Calculated properties

| Compound | Symmetry | Functional | Remark | Formation energy [eV per atom] |
|---|---|---|---|---|
| cubic Zn2VO4 | Fd-3m | BEEF-vdW | doubtful: it includes the strain energy of another functional's geometry | -1.77 |